* wurtzite CdTe (P63mc), (10-10) surface, 16.2 Å film: LDA electron affinity 4.63 eV [experiment: CdTe (cubic, F-43m): electron affinity 4.28 eV]
* Hg2CdTe3 (C2): PBEsol hole mass (harmonic mean over directions) 0.491 m_e
* Zr2Pt2GeSi (R3m, #160): PET-OMat-S+D3(BJ) (machine-learned potential) volume 19.0 Å³ per atom
* ordered Mg0.5Zn0.5O (R3m, #160), (11-20)-oriented surface, 9.8-Å-thick slab: LDA ionization potential 5.83 eV
* P2S3 (P-1, #2), nanosheet, 2-layer stack: LDA electron affinity 3.87 eV
* B1 ZrN, (001)-oriented surface, 13.7-Å-thick slab: LDA (remark: doubtful: it includes the strain energy of another functional's geometry) surface energy 1.85 J/m²
* ZrSnS4 (C2/m, #12), nanosheet, number of layers: 1: PBE+D3(BJ) electron affinity 6.24 eV
* NaLaAg2Zn2 (Cm, #8), (010)-oriented surface, 7.0-Å-thick slab: PBEsol density of states within about 0.2 eV of the Fermi level 0.636 states/eV per atom